Calculated properties

crystal	symmetry	functional	formation energy from the elements [eV atom⁻¹]
tetragonal SrIr2Sn2	P4/nmm, #129	DFT-LDA	-0.47
wurtz-stannite Cu2MgSiSe4	-	r²SCAN	-0.64